First-principles data

SevenNet-0 (machine-learned potential) predicts that Co₄GaPt₄ in I4/mmm, no. 139 has a volume of 13.6 Å^3/atom.

SevenNet-0 (machine-learned potential) gives InYS2 in Cmme a volume of 23.3 Å^3/atom.

PET-OMAD-S (machine-learned potential) gives Ga₄Ti₃ in Immm, no. 71 (uniaxial strain ε = -1% along [100]) a volume of 15.4 Å^3/atom.

BEEF-vdW gives CaHgAl4Ge2 in R-3m a volume of 21.8 Å^3/atom.

PET-OMAD-S (machine-learned potential) predicts that AgNi₂S₄ in P2/m, no. 10 has a volume of 16.5 Å^3/atom.

HSE06 hybrid DFT predicts that InLa₂O₆Sc in P2₁/c, no. 14 has a volume of 13.6 Å^3/atom.

DFT (PBEsol) predicts that Fe2Ru9Pd in P4/mmm has a volume of 13.0 Å^3/atom.

r2SCAN meta-GGA gives AsIn₄NP₂ in P3m1, no. 156 a volume of 23.7 Å^3/atom.

r2SCAN meta-GGA predicts that Al₄IrRh₃ in P4/mmm, no. 123 has a volume of 13.3 Å^3/atom.

DFT (PBEsol) gives AsP₃S₄Sc₈ in R3̄m, no. 166 a volume of 17.8 Å^3/atom.

r2SCAN meta-GGA predicts that Co₃Ge₃NiSiTi₂ in P1, no. 1 has a volume of 13.4 Å^3/atom.

SevenNet-l3i5 (machine-learned potential) gives Ga₂Mg₃O₆ in R3m, no. 160 a volume of 11.5 Å^3/atom.